Simulation summary

RuRhPt [I4mm] was studied in r2SCAN, where its electrons per atom (filled shells, Ru 4d) equals 7.1, its band centre from the Fermi level (filled shells, Ru 4d) equals -3.27 eV, its electrons per atom (filled shells, Rh 4d) equals 8.1, its band centre from the Fermi level (filled shells, Rh 4d) equals -3.23 eV, its electrons per atom (filled shells, Pt 5d) equals 8.8 and its band centre from the Fermi level (filled shells, Pt 5d) equals -3.96 eV.
Na4Sc3NpSe8 [R-3m] was studied in r2SCAN, where its electrons per atom (filled shells, Sc 3d) equals 1.6, its electrons per atom (filled shells, Np 6d) equals 2.1, its electrons per atom (filled shells, Np 5f) equals 4.2, its band centre from the valence band top (filled shells, Np 5f) equals -0.42 eV, its electrons per atom (filled shells, Se 4p) equals 4.9 and its band centre from the valence band top (filled shells, Se 4p) equals -2.99 eV.